Computed values

Within HSE06, the Cr<sub>Si</sub> defect in diamond cubic Si (charge 0, spin 1, about Td symmetry, nucleus: Si with 3 Si at 2.35 Å and 1 Cr at 2.44 Å, 2.44 Å from the atom with the most spin, mean of 4 alike) (remark: may be spin-contaminated; the isotropic part lacks core polarization) is found to have an A<sub>iso</sub>(²⁹Si) of 89.8 MHz and a ²⁹Si anisotropic hyperfine parameter b (with A∥ = a + 2b) of 12.4 MHz. A V<sub>C</sub>-V<sub>C</sub> pair in 4H-SiC (4H polytype, charge -1, spin 1/2, on the quasi-cubic site of C and the quasi-cubic site of C, about C1 symmetry, nucleus: Si with 3 C at 1.87 to 1.93 Å, 3.12 Å from the atom with the most spin) was studied in DD-PBE0 on HSE06 geometries (remark: the isotropic part lacks core polarization), where its A<sub>iso</sub>(²⁹Si) equals -103 MHz and its ²⁹Si anisotropic hyperfine parameter b (with A∥ = a + 2b) equals -9.45 MHz.